Computed values

| Compound | System | Method | Remark | Result |
|---|---|---|---|---|
| amorphous InGaZnO4 with 6.9 OH/nm² | reaction O-H* + O-Ti(OiPr)3* → (O)2Ti(OiPr)2* + iPrOH (later ligand exchange; following O-H* + Ti(OiPr)4 → O-Ti(OiPr)3* + iPrOH; the grafted Ti is bonded to one O and one OH of the surface), 1.16 nm² surface cell | r2SCAN+rVV10 | one patch of a glass that a learned potential made | Bader atomic charge Q(Ga) of the reacting atom in the transition-state structure 1.95 e; Bader atomic charge Q(H) of the reacting atom in the transition-state structure 0.64 e; Bader atomic charge Q(Ti) of the reacting atom in the transition-state structure 2.26 e |
| otherwise H-covered GaN(0001), with one Sc atom in the nearest like top site that isn't bonded to the site | reaction NH3(g) + CH3* → NH2* + CH4(g) (exchange with a surface group; the molecule's H atom bonds to the surface group's C atom, and the rest of the molecule stays on the surface) at a surface Ga atom, H on three top atoms in four, a neighbouring Ga bears H, 1.05 nm² cell | r2SCAN+rVV10 | the surface rearranged as it relaxed | Bader atomic charge Q(Ga) of the reacting atom in the transition-state structure 1.64 e; Bader atomic charge Q(C) of the reacting atom in the transition-state structure -0.48 e; Bader atomic charge Q(N) of the reacting atom in the transition-state structure -1.26 e; Bader atomic charge Q(H) of the reacting atom in the transition-state structure 0.34 e |
| hydroxylated α-Al2O3(0001), with 15.3 bridging OH per nm² | reaction O-H* + O-GaEt2* → (O)2GaEt* + C2H6 (later ligand exchange; following O-H* + GaEt3 → O-GaEt2* + C2H6; the grafted Ga is bonded to one O and one OH of the surface), 1.37 nm² cell | r2SCAN+rVV10 | - | Bader atomic charge Q(Ga) of the reacting atom in the transition-state structure 1.63 e; Bader atomic charge Q(C) of the reacting atom in the transition-state structure -0.43 e |
| bare GaN(10-10) | reaction MoO2Cl2 → MoO2Cl* + Cl* (dissociative adsorption), 0.99 nm² cell | r2SCAN+rVV10 | the saddle covers only a later part of the step; the saddle may be that of another motion | Bader atomic charge Q(Ga) of the reacting atom in the transition-state structure 1.68 e; Bader atomic charge Q(N) of the reacting atom in the transition-state structure -1.60 e; Bader atomic charge Q(Mo) of the reacting atom in the transition-state structure 2.47 e; Bader atomic charge Q(Cl) of the reacting atom in the transition-state structure -0.61 e |
| clean GaAs(110) | reaction AsH3(g) → AsH2* + H* (dissociative adsorption; AsH2 goes to the Ga atom and H to the As atom) at two top atoms that surface each other across a trough (bare Ga and bare As), 1.35 nm² cell | r2SCAN+rVV10 | - | Bader atomic charge Q(Ga) of the reacting atom in the transition-state structure 0.72 e; Bader atomic charge Q(H) of the reacting atom in the transition-state structure 0.03 e |
| otherwise H-covered GaN(0001), with one Al atom in the nearest like top site that isn't bonded to the site | reaction NH3(g) + CH3* → NH2* + CH4(g) (exchange with a surface group; the molecule's H atom bonds to the surface group's C atom, and the rest of the molecule stays on the surface) at a surface Ga atom, H on three top atoms in four, a neighbouring Ga bears H, 1.05 nm² cell | r2SCAN+rVV10 | - | Bader atomic charge Q(Ga) of the reacting atom in the transition-state structure 1.64 e; Bader atomic charge Q(C) of the reacting atom in the transition-state structure -0.42 e; Bader atomic charge Q(N) of the reacting atom in the transition-state structure -1.26 e; Bader atomic charge Q(H) of the reacting atom in the transition-state structure 0.33 e |
| (10-10) face of AlN with all outermost Al singly NH2-terminated and all outermost N singly H-terminated | reaction N-H* + GaMe3 → N-GaMe2* + CH4 (first ligand exchange), 0.93 nm² supercell | r2SCAN+rVV10 | charges from the smooth valence density | effective Bader charge at the TS geometry of the Ga atom taking part in the reaction 1.41 e; effective Bader charge at the TS geometry of the C atom taking part in the reaction -0.43 e |
| clean β-Ga2O3(010) | ligand transfer O* + MoF6 → O-MoF5* + F*, which hands F to a top Ga atom (originally bonded to 3 O), 1.37 nm² surface cell | r2SCAN+rVV10 | the surface is metastable, as it has a lower form | q_TS(Ga) of the reacting atom (Bader) 1.98 e; q_TS(O) of the reacting atom (Bader) -1.20 e; q_TS(Mo) of the reacting atom (Bader) 3.11 e; q_TS(F) of the reacting atom (Bader) -0.73 e |
| clean (2×4)-reconstructed (001) surface of GaP with mixed dimers | reaction PH3(g) → PH2* + H* (dissociative adsorption; PH2 goes to the Ga atom and H to the P atom) at the two atoms of one dimer (bare Ga and bare P), 2.36 nm² surface cell | r2SCAN+rVV10 | - | Bader atomic charge Q(Ga) of the reacting atom in the transition-state structure 0.46 e; Bader atomic charge Q(H) of the reacting atom in the transition-state structure 0.04 e |